Simulation summary

magnesium orthosilicate [#227], under uniaxial strain of +3% in the [111] direction, other dimensions fixed by GLLB-SC -> calculated energy band gap 8.35 eV; vs measured: unstrained Mg2SiO4 (forsterite, olivine, Pnma): band gap 8.8 eV (approximate)